Task: estimate the PBEsol result for an As2CaLa2(100) slab (#127) (12.0 Å thin film).
Answer: surface energy 1.32 J/m²

Task: estimate the PBEsol result for Ag3Br4Cl (#8).
Answer: calculated band gap 0.00 eV

Task: estimate the HSE06+D3(BJ) result for a neutral In monovacancy (site 2 of 5) in GaIn5Se6 (#156) (36-atom supercell, elemental reference states) (remark: doubtful: it includes the strain energy of another functional's geometry).
Answer: formation energy 3.11 eV

Task: estimate the PET-OMAD-S (machine-learned potential) result for orthorhombic tungsten(IV) telluride (remark: doubtful: it includes the strain energy of another functional's geometry).
Answer: formation energy -0.07 eV per atom
In the lab, it shows a formation enthalpy of -38 kJ/mol (single crystal, 298.15 K, fluorine combustion calorimetry).